acid hydrolysis of the Si–F bond in SiH₂(SiH₃)–F (a cluster model of halogen-etched silicon) by H₃O⁺ in aqueous solution, 3 additional explicit H₂O, etchant at 1 mol L⁻¹, associative reaction path by ωB97M-V/SMD//B3LYP-D4 (remark: this method missed its lab check; probably too high, as the hydronium must stay beside the bond) => Δ‡G at 25 °C (greatest increase from the reactants or any preceding local minimum) 72.3 kJ/mol, decadic logarithm of the Eyring–Polanyi rate per bond in s⁻¹ at 25 °C with etchant at 1 mol dm⁻³ 0.1, log10 of the bimolecular Eyring rate constant per bond (L mol⁻¹ s⁻¹, 25 °C, dilute limit) 0.1
gaseous MnCl(CO)⁺, sextet, cation of: carbonylchloromanganese by ωB97X-D3(BJ) => Mn partial atomic charge (Hirshfeld) 0.80 e, Cl partial atomic charge (Hirshfeld) -0.12 e, net Hirshfeld charge on coordinated CO 0.32 e, Hirshfeld spin population on the Mn atom 4.75, Hirshfeld spin population on the Cl atom 0.19, carbonyl ligand Hirshfeld spin population 0.06
GeCl₂(NH₂) + Cl channel of gas-phase GeCl₃(NH₂) dissociation by B2GP-PLYP-D3(BJ)//ωB97X-D3(BJ) (remark: not checked against measurements) => BDE(0 K) 3.84 eV
uncovered W(110) vs. NH₂/NH-terminated amorphous Si₃N₄ (4.3 and 4.3 per nm² respectively), initial uptake of bis(ethylbenzene)molybdenum after the inhibitor 3-hexyne (100 Pa; a layer with a one-molecule gap in each cell wherever it stays), P_prec = 10 Pa by transition-state theory on optB88-vdW//r2SCAN+rVV10 (no better than guessing on published processes) (remark: r2SCAN+rVV10 missed its lab check on sticking probabilities; first steps on ideal surfaces, not a film's selectivity; one patch of a glass that a learned potential made; the slab has a lower form; this approach missed its lab check on selectivity; uptake on Si3N4 is rough; uptake on W(110) is rough) => base-10 logarithm of the uptake rate on W(110) relative to Si₃N₄ at 150 °C 13.9, base-10 logarithm of the uptake rate on W(110) relative to Si₃N₄ at 250 °C 11.3, base-10 logarithm of the uptake rate on W(110) relative to Si₃N₄ at 350 °C 9.5